Simulation summary

compound, theory, remark, bond dissociation energy at 0 K [eV]
the gas-phase dissociation Mn(CO)3 → Mn(CO)2 + CO, PBE0-D3(BJ)//ωB97X-D3(BJ), not checked against measurements, 0.95
gas-phase dissociation MoCpF → MoF + Cp, ωB97M-V//ωB97X-D3(BJ), not checked against measurements, 4.02